DFT results

Cu2HgIn2Se5 (No. 8); MACE-MPA-0+D3(BJ) (machine-learned potential); lowest optical phonon at the zone centre (negative if imaginary): 22.32 cm⁻¹
TiMoAl (P63/mmc); PET-MAD-S 1.6 (machine-learned potential); lowest optical phonon at the zone centre (negative if imaginary): 68.71 cm⁻¹